Calculated properties

r2SCAN ΔSCF predicts that the H–Ge complex (H_i–Ge_Si) in diamond cubic Si (charge +1, atom: Si with 1 H at 1.56 Å and 3 Si at 2.33 to 2.34 Å, 1.6 Å from the defect) (remark: such values missed their lab check; one k-point can split like atoms by about 0.3 eV; the frozen core may make Si's shifts 10 to 20% too large; less sure, as charge may have moved towards the hole) has a final-state relaxation contribution to the Si 2p BE shift from the perfect-lattice value of 0.00 eV.
PBEsol ΔSCF on HSE06 geometries gives a Si atom (bonded to 1 H at 1.59 Å and 4 O at 1.64 to 1.81 Å; bonded to the added H; 2.4 Å into the amorphous SiO2 from the interface) at interstitial H (charge -1; 0.9 Å into the amorphous SiO2 from the interface) in a stack of amorphous HfO2 film on amorphous SiO2 (remark: atoms' shifts narrowly missed their lab check; one small model of the interface; the frozen core made Si's shifts 12% too large in test molecules) a final-state relaxation component of the silicon 2p photoemission shift from the average line inside the amorphous SiO2 before the defect is introduced of -0.46 eV.